Computed values

r²SCAN+U run on LaNiInRuO6 (space group P42, tetragonal) finished: magnetic moment = 0.0 μB/atom
DFT (r2SCAN) run on HfNbCu2 (space group P4mm, tetragonal) (remark: the magnetic order is undecided) finished: magnetic moment = 0.0 μB/atom